formula  case  method  remark  result
zinc diffusion along the CSL heterointerface of Cu(111) and β-phase Si3N4(0001)  9:1 surface unit cells, twist angle 0°, in-plane strain in Si3N4 of -0.3% and -0.3%  DFT-PBEsol  the same calculation in r2SCAN missed its lab check; an idealized interface  energy penalty for substitutional occupancy by Zn relative to its most stable state there 0.00 eV; energy of the Zn–vacancy complex on Cu sites above the most stable Zn configuration there 0.79 eV; energy of the Zn interstitial/interstitialcy relative to the lowest-energy Zn configuration there 0.55 eV
Zn diffusion in the Ru bulk  -  RPBE  the same calculation in r2SCAN missed its lab check  energy penalty for substitutional occupancy by Zn relative to its most stable state there 0.00 eV; energy of the Zn–vacancy complex on Ru sites above the most stable Zn configuration there 2.39 eV